First-principles data

Q: What does PET-MAD-S 1.6 (machine-learned potential) give for Cd3Zn5S8 in P3m1, No. 156?
A: The modulus of rigidity (Hill average) is 23.86 GPa, the aggregate Young's modulus Y (VRH) is 64.04 GPa, the C11 is 98.85 GPa, the C12 is 51.57 GPa, the C13 is 44.87 GPa and the C33 is 128.6 GPa.

Q: What does PET-OMat-S (machine-learned potential) give for IrNi3Si4 in Pm, No. 6?
A: The bulk modulus B_0 is 176 GPa.

Task: estimate the r2SCAN+D3(BJ) result for WMo3Se3Te5 in Pm, No. 6.
Answer: average volume per atom 23.8 A^3/atom

Q: What does PBE+U give for FeV2O3F6 in C2, No. 5?
A: The lattice constant a is 23.38 Å, the unit cell dimension b is 5.208 Å, the unit cell dimension c is 5.337 Å and the lattice angle β of the conventional cell is 101.5 °.

Q: What does DFT (LDA) give for full-Heusler VMn2Al (remark: doubtful)?
A: The density of states within about 0.2 eV of the Fermi energy is 0.686 states/eV per atom, the average v_F is 2.376 10⁵ m/s, the spin polarization P close to the Fermi level is -91.56 % and the largest atomic spin magnetic moment is 1.383 μ_B.
Experiment gives it an ordered moment of 1.5 μB (L21, for Mn, 298 K, neutron powder diffraction).

Task: estimate the PET-OMAD-S+D3(BJ) (machine-learned potential) result for WMoS2Se2 in P-6m2 (+1.5% biaxial strain in the (0001) plane).
Answer: E_strain 6.517 meV per atom and mean biaxial stress (tension positive) 3.881 GPa

Task: estimate the GFN1-xTB (tight binding) result for InAl5P3As3 in Cm.
Answer: bulk modulus B_0 65 GPa

Task: estimate the DFT-PBEsol result for AuCu4In3 in P-6m2, No. 187.
Answer: theoretical density 9.634 g/cc, average nearest-neighbor distance 2.615 Å, lattice constant a 3.016 Å, unit cell dimension c 17.40 Å and average Cu-site bond length (12 nearest neighbors) 2.791 Å

Q: What does HSE06@PBE give for Ca2F3Cl in R3m, No. 160?
A: The theoretical band gap E_g is 7.53 eV.

Q: What does RPBE give for Zr6TiTe2 in P-62m?
A: The density of states within about 0.2 eV of the Fermi energy is 0.914 states/eV per atom.

Task: estimate the DFT-r2SCAN result for Hf2Zr2SnO10 in R-3m, No. 166.
Answer: hole effective mass m_h* harmonically averaged over directions 0.858 m₀

Task: estimate the DFT-PBE result for TiSiO4 in Pmma, No. 51.
Answer: average volume per atom 20.8 A^3/atom

Task: estimate the DFT-r2SCAN result for HfNbTi2O8 in Cmm2, No. 35 (at 10 GPa).
Answer: largest atomic spin magnetic moment 0.377 μ_B

Task: estimate the DFT-r2SCAN result for AlN in Fm-3m, No. 225.
Answer: lattice constant a 4.034 Å, theoretical density 4.148 g/cc, average nearest-neighbor distance 2.017 Å, shortest center-to-vertex distance in the Al coordination polyhedron 2.017 Å and longest center-to-vertex distance in the Al coordination polyhedron 2.017 Å
Experiment gives it a = 4.04 Å (rocksalt). Experiment gives AlN (hexagonal, P63mc) a density of 3.25 g/cm³ (293 K).

Task: estimate the DFT-r2SCAN result for MnRuCo2Pt2Ni2 in P4/mmm, No. 123 (-2.4% biaxial strain in the (001) plane).
Answer: net magnetic moment μ 1.32 Bohr magnetons per atom

Q: What does WC give for Rb2AgCrF6 in Fm-3m?
A: The largest atomic spin magnetic moment is 2.393 μ_B.